[r²SCAN] triclinic Sr2MnOS3 in P1: max. atomic moment = 4.15 Bohr magnetons, magnetic polarization J = 0.00 T, ferromagnetic stabilization energy relative to the lowest competing magnetic order = -60 meV per magnetic atom
[r2SCAN+U] rhombohedral Fe11O16 in R-3m: max. atomic moment = 3.96 Bohr magnetons, magnetic polarization J = 1.01 T, ferromagnetic stabilization energy relative to the lowest competing magnetic order = -142 meV per magnetic atom
[r²SCAN] tetragonal La2NbAg in P4/nmm (remark: the magnetic order is undecided): max. atomic moment = 0.30 Bohr magnetons, magnetic polarization J = 0.14 T, magnitude of the spin polarization at the Fermi level = 14 %, ferromagnetic stabilization energy relative to the lowest competing magnetic order = 0.0 meV per magnetic atom
[r²SCAN] TcMn6Os in Amm2: max. atomic moment = 3.55 Bohr magnetons, magnetic polarization J = 0.68 T, magnitude of the spin polarization at the Fermi level = 36 %
[r²SCAN] hexagonal Li2MgTi3Sb2Te3 in P63mc: max. atomic moment = 1.30 Bohr magnetons, magnetic polarization J = 0.00 T, magnitude of the spin polarization at the Fermi level = 0.00 %, ferromagnetic stabilization energy relative to the lowest competing magnetic order = -58 meV per magnetic atom
[r²SCAN] hexagonal Ti2Nb7MoTe16 in P-6m2 (remark: the magnetic order is undecided): max. atomic moment = 0.92 Bohr magnetons, magnetic polarization J = 0.04 T, magnitude of the spin polarization at the Fermi level = 6 %, ferromagnetic stabilization energy relative to the lowest competing magnetic order = 0.0 meV per magnetic atom
[r2SCAN+U] triclinic CuFeHf2O6 in P-1: max. atomic moment = 3.97 Bohr magnetons, magnetic polarization J = 0.00 T, ferromagnetic stabilization energy relative to the lowest competing magnetic order = -23 meV per magnetic atom
[r²SCAN] hexagonal BaMn3Se4 in P6522: max. atomic moment = 4.29 Bohr magnetons, magnetic polarization J = 0.00 T, ferromagnetic stabilization energy relative to the lowest competing magnetic order = -123 meV per magnetic atom
[r²SCAN] trigonal K5Ni4Fe2O16 in P-3m1 (remark: the magnetic order is undecided): max. atomic moment = 1.27 Bohr magnetons, magnetic polarization J = 0.03 T, magnitude of the spin polarization at the Fermi level = 39 %
[r²SCAN] tetragonal Ca8Co3MnGa4As4O12 in P-42m (remark: the magnetic order is undecided): max. atomic moment = 3.15 Bohr magnetons, magnetic polarization J = 0.05 T, magnitude of the spin polarization at the Fermi level = 27 %
[r2SCAN+U] monoclinic CoMnF6 in C2/c: max. atomic moment = 3.31 Bohr magnetons, magnetic polarization J = 0.00 T, ferromagnetic stabilization energy relative to the lowest competing magnetic order = -69 meV per magnetic atom
[r2SCAN+U] orthorhombic CoRuO3 in Pmn21: max. atomic moment = 2.44 Bohr magnetons, magnetic polarization J = 0.00 T, magnitude of the spin polarization at the Fermi level = 0.00 %
[r²SCAN] cubic FeRu in Pm-3m: max. atomic moment = 3.16 Bohr magnetons, magnetic polarization J = 0.00 T, magnitude of the spin polarization at the Fermi level = 0.00 %, ferromagnetic stabilization energy relative to the lowest competing magnetic order = -44 meV per magnetic atom
[r2SCAN+U+rVV10] rhombohedral Co2HfSnO6 in R3: max. atomic moment = 2.57 Bohr magnetons, magnetic polarization J = 0.00 T, ferromagnetic stabilization energy relative to the lowest competing magnetic order = -15 meV per magnetic atom
[r²SCAN] tetragonal Fe4NiPd3 in I4/mmm: max. atomic moment = 3.20 Bohr magnetons, magnetic polarization J = 1.56 T, magnitude of the spin polarization at the Fermi level = 53 %, ferromagnetic stabilization energy relative to the lowest competing magnetic order = 117 meV per magnetic atom
[r2SCAN+U+rVV10] orthorhombic AlTiSe3 in P212121 (remark: the magnetic order is undecided): max. atomic moment = 0.83 Bohr magnetons, magnetic polarization J = 0.00 T, ferromagnetic stabilization energy relative to the lowest competing magnetic order = -2 meV per magnetic atom